Crystal, System, Method, Remark, Result
m-phase ZrO₂(010) film between TiN(001) contacts with 5.5 added oxygen atoms per square nanometer, Ti atom (bonded to 1 O at 1.98 Å and 5 N at 2.04 to 2.20 Å; 3.1 Å from the defect's centre; in the electrode's outer plane) at C on O's site (0.8 Å outside the electrode's outer plane) in a stack, r²SCAN ΔSCF, atoms' shifts narrowly missed their lab check; one small model of the interface; includes a wider rearrangement of the stack; atoms move off their sites, Ti 2p chemical shift relative to the same atom in the absence of the defect -0.62 eV
m-hafnium(IV) oxide, "titanium–oxygen complex (Ti_Hf–Oᵢ), charge +2, atom: Ti with 8 O at 1.92 to 2.24 Å, part of the defect", PBEsol ΔSCF on r²SCAN geometries, "such values missed their lab check, which had only other elements", Ti 2p core-level binding energy shift relative to substitutional Ti on the Hf site in charge state 0 0.56 eV
amorphous HfO2 between TiN(001) electrodes with 5.2 more O per nm², Ti atom (bonded to 5 N at 1.94 to 2.12 Å; 4.1 Å from the defect's centre; 0.3 Å into the electrode from the electrode's outer plane) at H on O's site (2.6 Å into the amorphous HfO2 from the electrode's outer plane) in a stack, r²SCAN ΔSCF, "atoms' shifts narrowly missed their lab check; one small model of the interface; the stack has a lower, rebuilt form; atoms move off their sites", Ti 2p chemical shift relative to the same atom in the absence of the defect -0.58 eV
anatase (titanium(IV) oxide), "fluorine–nitrogen complex (FO–NO), charge 0, atom: Ti with 4 O at 1.82 to 2.09 Å, 1 N at 1.91 Å and 1 F at 2.08 Å, 1.9 Å from the defect", r²SCAN ΔSCF, "such values missed their lab check, which had only other elements", Ti 2p core-level shift relative to the perfect crystal -0.69 eV; initial-state Ti 2p binding-energy shift with respect to the pristine crystal -0.61 eV; ΔE_B(Ti 2p) due to final-state effects (vs. the pristine host) -0.08 eV